DFT results

Calculations on a neutral Cd vacancy (VCd) (site 5 of 6) in Cd3SSe2 [Cm] (pure-element reservoirs, 24-atom supercell) with PET-OMat-S (machine-learned potential) yield an energy of formation of 3.32 eV.
With SCAN, we obtain for a neutral N vacancy (VN) in indium(III) nitride (InN) [F-43m] (32-atom cell, In-rich growth conditions) (remark: doubtful: it includes the strain energy of another functional's geometry) an energy of formation of 1.53 eV.
With PET-MAD-S 1.6 (machine-learned potential), we obtain for a neutral N interstitial (N_{i}) in theta-tantalum mononitride (36-atom cell, N-rich growth conditions) an energy of formation of 4.07 eV.
With PET-OMat-S+D3(BJ) (machine-learned potential), we obtain for a neutral Ga vacancy (VGa) (site 3 of 4) in δ-gallium(II) selenide [P63mc] (48-atom cell, Ga-rich growth conditions) an energy of formation of 2.54 eV.
Calculations on a neutral Pb vacancy (VPb) (site 1 of 4) in Pb4SnS4Te [Cm] (pure-element reservoirs, 30-atom supercell) with DFT-PBEsol yield an energy of formation of 1.58 eV.
With revPBE, we obtain for a neutral O vacancy (VO) (next to 2 Nb) in Ba2TiNbO6 [P4/mmm] (pure-element reservoirs, 30-atom supercell) (remark: doubtful: it includes the strain energy of another functional's geometry) an energy of formation of 6.24 eV.
Calculations on a neutral As vacancy in Ga4AsP3 [P-43m] (32-atom cell, from the pure elements) with MACE-MPA-0 (machine-learned potential) yield an energy of formation of 2.46 eV.
Calculations on neutral antisite As on the Cd sublattice (AsCd) in SrCdZnAs2 [P3m1] (pure-element reservoirs, 45-atom supercell) with PBE+D3(BJ) (remark: doubtful: it includes the strain energy of another functional's geometry) yield an energy of formation of 1.65 eV.
Calculations on a neutral Se vacancy (VSe) (next to 3 W) in NbWSe4 [P-6m2] (pure-element reservoirs, 24-atom supercell) with DFT-r2SCAN (remark: doubtful: it includes the strain energy of another functional's geometry) yield an energy of formation of 3.72 eV.
With DFT-PBEsol, we obtain for a neutral Cu vacancy (VCu) in ZrCuSiAs [P4/nmm] (pure-element reservoirs, 32-atom supercell) an energy of formation of 0.13 eV.
With SevenNet-0 (machine-learned potential), we obtain for a neutral O interstitial (O_{i}) in copper(II) oxide (CuO) [P42/mmc] (32-atom cell, O-rich growth conditions) an energy of formation of 1.56 eV.
With DFT (LDA), we obtain for a neutral Ta vacancy (VTa) in TaSiC2 [R3m] (pure-element reservoirs, 28-atom supercell) (remark: doubtful: it includes the strain energy of another functional's geometry) an energy of formation of 4.00 eV.
Calculations on a neutral In vacancy (VIn) in InAlP2 [P-4m2] (referenced to the elemental phases, 32 atoms per supercell, biaxial ε_∥ = -1% in (001)) with MACE-MPA-0 (machine-learned potential) yield an energy of formation of 2.71 eV.
Calculations on a neutral Al vacancy (VAl) in α-sodium metaaluminate (+1.2% biaxial strain in the (0001) plane of the ordered structure, 28-atom supercell, referenced to the pure elements) with MACE-MPA-0 (machine-learned potential) yield an energy of formation of 11.28 eV.
Calculations on neutral antisite Au on the Zn sublattice (AuZn) (next to 2 Al, 4 Au and 4 Zn) in Au4Al5Zn3 [P-42m] (pure-element reservoirs, 24-atom supercell) with DFT-r2SCAN (remark: doubtful: it includes the strain energy of another functional's geometry) yield an energy of formation of 0.28 eV.
Calculations on a neutral Nb vacancy (VNb) (site 2 of 2) in Hf3TaNb2N6 [P3m1] (pure-element reservoirs, 48-atom supercell) with DFT (LDA) yield an energy of formation of 2.43 eV.